Calculated properties

With HSE06 hybrid DFT, we obtain for Cu migration by the interstitial mechanism in β-Ga2O3 (space group C2/m) (path: the lowest for long-range travel along one line, charge +1) (remark: not checked against measurements) a lowest principal component of the activation elastic dipole tensor, transition state minus the orientation average of the ground state (positive if the crystal expands) of -0.8 eV, a middle eigenvalue of ΔP = P_saddle − ⟨P_ground state⟩, with ⟨ ⟩ the average over orientations (positive for lattice expansion) of -0.8 eV and a maximum eigenvalue of the elastic dipole difference P_saddle − ⟨Pgs⟩, with ⟨ ⟩ the average over orientations (positive = expansive) of 0.0 eV.

With transition-state theory on r²SCAN+rVV10, we obtain for the reaction C3H7Cl2Si* + H* → C3H8 + Cl2Si* at a full inhibitor layer of trichloro(propyl)silane (bound by Si(nPr)Cl3 + H* → SiC3H7Cl2* + HCl; 2.6 per nm²) on amorphous Si3N4 with 4.3 NH2 and 4.3 NH per 100 Å² of surface (1.16 nm² supercell) (remark: this method missed its lab check on layers' densities and losses; its edge-sharing tetrahedra may be unusually reactive; one patch of a glass that a learned potential made; the loss may only thin the layer; the slab has a lower form; with estimated vibrations) a log10 of the site-normalized net reaction rate in s⁻¹ at 150 °C, with competing channels neglected of -25.4, a log10 of the site-normalized net reaction rate in s⁻¹ at 250 °C, with competing channels neglected of -18.0, a log10 of the site-normalized net reaction rate in s⁻¹ at 350 °C, with competing channels neglected of -12.9 and a log10 of the site-normalized net reaction rate in s⁻¹ at 450 °C, with competing channels neglected of -9.3.

With scalar-relativistic PBE0, we obtain for the isolated neutral Cu–Ag diatomic system (zero of energy at infinitely separated atoms, lowest electronic state obtained) (remark: not checked against measurements) a V(r = 0.7 Å) of 608.5 eV, a V(r = 0.8 Å) of 365.1 eV, a V(r = 0.9 Å) of 228.3 eV, a V(r = 1 Å) of 145.0 eV, a V(r = 1.1 Å) of 92.57 eV and a V(r = 1.2 Å) of 58.93 eV.

With r²SCAN-D4/SMD//B3LYP-D4, we obtain for the aqueous cleavage of the Si-N bond of Si(OH)3-NHSiH3 (a cluster model of silicon nitride) by water (helped by H2PO4⁻) (3 further explicit waters, etchant at 1 mol/L, an alternative to the lowest path found, associative path) (remark: this method missed its lab check; ωB97M-V's Si-N barriers are far below those from measured etch rates) an activation free energy at 25 °C (largest rise from the reactants or any earlier minimum) of 53.0 kJ mol⁻¹.

With PBEsol ΔSCF on r²SCAN+rVV10 geometries, we obtain for a surface Hf atom (bonded to 6 O, and to Cl of the adsorbate; 0.9 Å below the adsorbate-free surface's top heavy atom) beside the adsorbed product of the step MoO2Cl2 → MoO2Cl* + Cl* on bare m-HfO2(-111) surface (coverage 0.76 × 10¹⁴ cm⁻²) (remark: its lab check passed, but had no case like this; the product may have lower forms; less sure for a transition metal in a compound) a Hf 4f7/2 core-level shift with respect to the substrate line of 0.44 eV.

With r²SCAN+rVV10, we obtain for MoSe2 (3 layers, stacking AbA/BaB/AbA) (stacking written from the bottom layer up, anion sites capitalized) (remark: not checked against measurements) a calculated bandgap of 1.19 eV.

With optB88-vdW//rev-vdW-DF2, we obtain for a layer of adsorbed NO on silicon-terminated TiSi2 (111) with the C54 structure (Strukturbericht) (surface cell area 1.36 nm²) (remark: not checked against measurements; the surface itself rearranges; at best metastable in rev-vdW-DF2; a structure isn't fully relaxed) a mean adsorption energy per adsorbate at 10.3 per nm² (negative values mean binding) of -2.16 eV.

Calculations on the initial uptake of tricarbonyl(trimethylenemethane)ruthenium with no inhibitor on clean TiN(100) slab versus an a-Si3N4 slab with mixed termination (4.3 NH2 + 4.3 NH per nm²) (precursor supplied at 10 Pa) with transition-state theory on optB88-vdW//r²SCAN+rVV10 (no better than guessing on published processes) (remark: r2SCAN+rVV10 missed its lab check on sticking probabilities; first steps on ideal surfaces, not a film's selectivity; one patch of a glass that a learned potential made; the limits are for a further step that takes 1 s or no time; the slab has a lower form; this approach missed its lab check on selectivity) yield a lower-bound log₁₀ uptake-rate ratio, TiN(100)/Si3N4, at 150 °C of 5.0, a lower-bound log₁₀ uptake-rate ratio, TiN(100)/Si3N4, at 250 °C of 1.6, a lower-bound log₁₀ uptake-rate ratio, TiN(100)/Si3N4, at 350 °C of -0.8, a log10(r_TiN(100)/r_Si3N4) upper bound (150 °C) of 11.7, a log10(r_TiN(100)/r_Si3N4) upper bound (250 °C) of 11.2 and a log10(r_TiN(100)/r_Si3N4) upper bound (350 °C) of 9.0.